HfO2:Sr (Pca2₁, 6.25% cation-site substitution, 3.12% of O sites vacant for charge balance), (001) epitaxial film, biaxial strain of -2%, alloy modelled by one Hf30Sr2O62 SQS, spatially uniform switching where the spacer layers turn polar and the polar layers turn into spacers by DFT-PBEsol (remark: the same calculation in r2SCAN+rVV10 missed its lab check; real films switch at far lower fields) → E_c,int from the path's maximum slope, forward direction 9.6 MV/cm, intrinsic E_c from the steepest slope of the path (backward) 3.2 MV/cm
wurtzite GaN with Zn on 12.5% of the cation sites and Ge on 12.5% of the cation sites, stress-free, one quasi-random Ga36Zn6Ge6N48 cell, uniform polarization reversal through the layered hexagonal structure by r2SCAN+rVV10 (remark: this method missed its lab check; real films switch at far lower fields) → E_c,int from the path's maximum slope, forward direction 39.8 MV/cm, intrinsic E_c from the steepest slope of the path (backward) 39.4 MV/cm
Zn and Sn co-doped wurtzite AlN (25% and 25% of cation sites, respectively), fully relaxed, one Al24Zn12Sn12N48 SQS, uniform switching through the layered hexagonal (P6_3/mmc) structure by DFT (LDA) (remark: the same calculation in r2SCAN+rVV10 missed its lab check; real films switch at far lower fields) → E_c,int from the path's maximum slope, forward direction 27.7 MV/cm, intrinsic E_c from the steepest slope of the path (backward) 28.1 MV/cm
Zn and Hf co-doped wurtzite AlN (16.7% and 16.7% of cation sites, respectively), -2% biaxially strained (0001) film, disorder represented by a single Al32Zn8Hf8N48 SQS, concerted polarization flip through the flat-layered hexagonal structure by DFT-PBEsol (remark: the same calculation in r2SCAN+rVV10 missed its lab check; real films switch at far lower fields) → E_c,int from the path's maximum slope, forward direction 34.1 MV/cm, intrinsic E_c from the steepest slope of the path (backward) 34.3 MV/cm